DFT results

amorphous SiO2 with 4.1 OH per nm², reaction O-H* + HfCl4 → O-HfCl3* + HCl at a full inhibitor layer of butyltrihydroxysilane (bound by Si(nBu)(OH)3 + H* → SiC4H11O2* + H2O; 2.8 per nm²), 1.45 nm² cell
functional: r²SCAN+rVV10
remark: one patch of a glass that a learned potential made; the slab has a lower form
net Bader charge of the reacting O atom at the TS: -1.50 e
net Bader charge of the reacting H atom at the TS: 0.47 e
net Bader charge of the reacting Hf atom at the TS: 2.55 e
net Bader charge of the reacting Cl atom at the TS: -0.48 e

amorphous InGaZnO4 cooled from the melt at 270 K/ps, Ga atom (bonded to 5 O; 4.00 Å from the defect) at interstitial H (charge +1; as a hydroxyl; nearest metals Zn at 2.5 Å, Ga at 2.6 Å, In at 2.6 Å, Zn at 2.9 Å and In at 3.1 Å)
functional: LAK on r²SCAN geometries
remark: such values missed their lab check; a learned potential made the glass; the sign means little, as η is near 1
⁷¹Ga quadrupolar coupling constant C_Q: -15.8 MHz

ruthenium aluminide [No. 221], [1-11]-oriented step edge on the (110) face, unreconstructed, one layer high, from the vicinal (4 3 -1) surface with terraces 8.5 Å wide
functional: PBEsol
drop in ledge energy per repeat length on geometry optimization: 190 meV
number of extra broken bonds per step period relative to the terraces (3.09 Å cutoff): 4
period along the step edge: 5.16 angstrom
ledge height: 2.11 angstrom

process Si(CF3)Cl3(g) + e⁻ → Si(CF3)Cl2(g) + Cl⁺(g) + 2e⁻
functional: ωB97M-V//ωB97X-D3(BJ)
remark: not checked against measurements
thermodynamic threshold (T = 0 K): 17.79 eV

cyclo[CH(SiH)CHCHCHCH](a) → Cp(a) + SiH(a) step on a NiSi(111) slab with mixed Ni–Si termination
functional: harmonic transition-state theory on RPBE//rev-vdW-DF2
log10 k_f(200 °C) in s⁻¹: 10.7
log10 k_f(300 °C) in s⁻¹: 11.3
log10 k_f(400 °C) in s⁻¹: 11.7
log10 of the backward rate constant in site⁻¹ s⁻¹ at 300 °C and unit coverages: 1.7

lone W atom on free-standing trigonal-prismatic (1H) monolayer MoS2 with two O replacing the stacked S pair of one column
functional: r²SCAN+rVV10
remark: not checked against measurements
E_b for penetration through the sheet, from the landing site: 3.66 eV

Al(C2H5)3 on the Al/Ni-terminated (110) surface of NiAl at an initial C2H5 coverage of 3.2 nm⁻², 0.94 nm² cell
functional: RPBE//rev-vdW-DF2
remark: the same calculation in rev-vdW-DF2 missed its lab check on clean surfaces
ΔE_ads (negative for stable adsorption): 1.24 eV
E_ads − E_ads(clean surface), positive if weaker: 1.08 eV

amorphous In2O3, O atom (bonded to 4 In; 3.74 Å from the defect) at an O vacancy (charge +2; the missing O was bonded to 4 In; nearest metals In at 2.0 Å, In at 2.4 Å, In at 2.5 Å, In at 2.7 Å and In at 3.2 Å)
functional: LAK on r²SCAN geometries
remark: such values missed their lab check; a learned potential made the glass; includes a lasting rearrangement of the glass
C_Q (e²qQ/h) of ¹⁷O: 4.89 MHz

H-terminated Si(111) (initially one H per surface Si) with 0.9 H atoms per nm² replaced by Br, recoil ejection of Br from the surface, kick along the outward normal to the Br atom, which has 1 Br-Si bond to the surface and is outermost, 1.15 nm² cell at 0 K
functional: r2SCAN
Br–Si distance (bond to the surface, before recoil): 2.26 angstrom
net Bader charge of the kicked bromine atom prior to recoil: -0.67 e

GaEt3 adsorbed on β-Si3N4(0001) with 6.0 F and 6.0 NH per nm², coverage 0.67 per nm², intact
functional: r²SCAN+rVV10
min. d(Ga–F), adsorbate Ga to surface F: 2.44 angstrom

aqueous cleavage of the Si-O bond of Si(OH)2-O in the ring Si(OH)2O(SiH2O)3 (a cluster model of SiO2) by acid hydrolysis with H3O⁺, 3 further explicit waters, etchant at 1 mol/L, associative path
functional: LC-ωPBE-D3(BJ)/SMD//B3LYP-D4
remark: this method missed its lab check; in ωB97M-V/SMD it lies below a neighboring minimum, so is no barrier from that side; probably too high, as the hydronium must stay beside the bond
G(TS1) − G(separated reactants) for Si–O formation at 25 °C: 86.3 kJ mol⁻¹
Gibbs free energy of the second transition state (H transfer) relative to the separated reactants at 25 °C: 85.6 kJ mol⁻¹

bare W(110) surface, MoCl5 adsorbed on a full inhibitor layer of trimethoxy(propyl)silane (bound by Si(nPr)(OMe)3 → SiC5H13O2* + CH2O* + ½ H2; 2.0 per nm²), 1.48 nm² cell
functional: transition-state theory on rev-vdW-DF2//r²SCAN+rVV10
remark: not checked against measurements; the reference layer relaxed to a lower form; with estimated vibrations
Arrhenius activation energy E_a,des for desorption of the intact molecule, T = 400 °C: 2.29 eV
log10 of the rate constant for non-dissociative desorption in s⁻¹ at 250 °C: -3.5
log10 of the rate constant for non-dissociative desorption in s⁻¹ at 400 °C: 1.5
log10 of the rate constant for non-dissociative desorption in s⁻¹ at 550 °C: 4.6

gas-phase silylation Co(acac)2 + SiH4 → Co(SiH3)(acac) + Hacac, Hacac: acetylacetone (enol), acac: acetylacetonate
functional: r²SCAN-D4//ωB97X-D3(BJ)
remark: not checked against measurements; the saddle lies below the separated products
ΔH‡ for the quartet channel at T = 298 K referenced to the isolated reactants: 128.7 kJ mol⁻¹

ZrH2F + F⁻ channel of DEA to gaseous ZrH2F2
functional: r²SCAN-D4//ωB97X-D3(BJ)
remark: not checked against measurements
thermodynamic threshold (T = 0 K): 3.62 eV

Ru(acac)3 adsorbed on bare Ru(0001), coverage 0.63 per nm², intact
functional: vdW-DF2
remark: partly dissociated, with a bond stretched by over 18%
minimum Ru_ads–Ru_surf bond length: 2.72 angstrom

non-crystalline Ta2O5 with 4.7 surface OH groups per square nanometer, reaction O-H* + MoOCl4 → O-MoCl4(OH)*, 1.27 nm² cell
functional: optB88-vdW//r²SCAN+rVV10
remark: not checked against measurements; one patch of a glass that a learned potential made; the slab has a lower form
energy change of reaction from isolated reactants to adsorbed products: -0.92 eV

the reaction CCCC* → 2 C2* on Mo(321)
functional: optB88-vdW//rev-vdW-DF2
remark: not checked against measurements
reaction energy with each species adsorbed separately: -1.10 eV

C2H4 on O-terminated TiN(111), with 1 ML O in the next-layer N sites and 1/3 of the O atoms capped by H, coverage 1.08 per nm², intact
functional: vdW-DF2
remark: not checked against measurements; an idealized termination
binding energy to the surface (negative if bound): -0.34 eV

gaseous NbO(NH2)3, name: triamidooxoniobium
functional: ωB97M-V without VV10//ωB97X-D3(BJ)
remark: a structure keeps a stray imaginary mode
molecular dipole moment: 3.43 D

polar orthorhombic ZrO2 (space group 29) with cation-site Ba at 3.12% and compensating O vacancies on 1.56% of the O sublattice, (111) film at -3% biaxial strain, one quasi-random Zr31BaO63 cell, uniform polarization reversal with oxygen crossing the cation planes, through Pbcm
functional: PBEsol
remark: the same calculation in r2SCAN+rVV10 missed its lab check; real films switch at far lower fields
intrinsic coercive field for forward switching, from the steepest slope of the energy path: 13.3 MV/cm
intrinsic coercive field from the maximum slope of the switching path, backward: 15.9 MV/cm

gaseous As(SiH3)⁻, doublet, anion of: (silyl)arsenic
functional: ωB97X-D3(BJ)
zero-point vibrational energy: 0.643 eV
lowest harmonic frequency: 385 cm-1
highest harmonic frequency ω_max: 2108 cm-1

gas-phase ion-pair formation e⁻ + BMe2(OAc) → BMe2⁺ + OAc⁻ + e⁻
functional: CCSD(T)//ωB97X-D3(BJ)
remark: not checked against measurements
thermodynamic threshold (T = 0 K): 8.60 eV

interstitial-type H defect near the boundary of non-crystalline Al2O3 on non-crystalline InGaZn4O7, 6.9 Å into the amorphous InGaZn4O7 from interface 2, bonded to 1 O at charge +1, bonded to 1 In + 1 Zn at charge -1
functional: r2SCAN
remark: one site in one model; one charge is only metastable; the glass itself may hold the carrier; includes a wider rearrangement of the stack; the same calculation in HSE06 missed its lab check
(+1/-1) charge transition level above the VBM of amorphous InGaZn4O7: 2.03 eV

aqueous cleavage of the Sb-O bond of Sb(OH)2-OSb(OH)2 (a cluster model of the native oxide of a III-V compound of Sb) by HF, 3 further explicit waters, etchant at 1 mol/L, associative path
functional: ωB97M-V/SMD//B3LYP-D4
remark: this method missed its lab check
free energy of activation ΔG_act (25 °C, max. rise from reactants or any prior minimum, even off-path): 46.9 kJ mol⁻¹
log10(k_Eyring/s⁻¹) per bond at 25 °C with 1 mol/L etchant: 4.6
Eyring log(k_2/M⁻¹ s⁻¹) per bond at 25 °C and infinite dilution: 6.0

otherwise H-covered Si(001)-2×1, reaction SiH3CH3(g) → SiH2CH3* + H* (dissociative adsorption) at the two atoms of one dimer (bare Ge and bare Ge), 2.36 nm² cell
functional: ωB97M-V//r²SCAN+rVV10 with a CCSD(T) cluster correction
remark: not checked against measurements
reactant adsorption energy (negative if bound): -0.45 eV
E_rxn (product vs. separated reactants): -1.97 eV

SiF2(SH) + F⁻ channel of DEA to gaseous SiF3(SH)
functional: ωB97M-V//ωB97X-D3(BJ)
remark: not checked against measurements
thermodynamic threshold (T = 0 K): 3.53 eV

gaseous TiH2Cl, name: chlorodihydridotitanium
functional: ωB97X-D3(BJ)
stockholder (Hirshfeld) charge on Ti: 0.53 e
Hirshfeld charge on each H atom: -0.17 e
stockholder (Hirshfeld) charge on Cl: -0.20 e
Hirshfeld spin density on Ti: 1.03
Hirshfeld spin density on each hydrogen atom: -0.02
Hirshfeld spin density on Cl: 0.01

magnesia, Ag(Mg), in its lowest form at each charge
functional: DD-r²SCAN
remark: not checked against measurements
(1-/0) CTL above the VBM: 3.76 eV
∂(ε(0/-1) − E_VBM)/∂P: 27 meV/GPa
pressure coefficient of the energy separation from the (0/-1) level up to the CBM: 37 meV/GPa

bare α-Al2O3(0001), C atom (bonded to H, 2 C and Ru; one of 8 alike) of intact adsorbed Ru(EtCp)2, coverage 0.73 per nm²
functional: PBEsol ΔSCF on r²SCAN+rVV10 geometries
remark: not checked against measurements
core-level C 1s binding-energy shift (relative to C bonded to H, 2 C and Ru in gaseous Ru(EtCp)2, 1.43, 1.43 and 2.18 Å from its heavy neighbours): 0.23 eV

gallium(III) nitride, V(Ga)-Sc(Ga) complex, net spin 1 μB at charge -2 and 0 μB at charge -3
functional: HISS
remark: this method missed its lab check
(3-/2-) CTL above the VBM: 2.60 eV
(3-/2-) CTL below the CBM: 1.46 eV

L12 VRh3, r2SCAN structure
functional: r²SCAN+SOC + Boltzmann transport with a constant mean free path
remark: the same calculation in r2SCAN missed its lab check
1/(e·abs(mean R_H)) at 295 K: 9.02 ×10²² cm⁻³
Hall mobility μ_H at 295 K per nanometer of mean free path: 0.739 cm²/(V s)

AlMe2Cl adsorbed on fluorinated monoclinic HfO2(-111), with 18.3 F per nm², coverage 0.76 per nm², intact
functional: RPBE-D3//r²SCAN+rVV10
remark: not checked against measurements; the surface is metastable, as it has a lower form; a bond of the surface opens
E_ads (vs. ½ [AlMe2Cl]2): -0.34 eV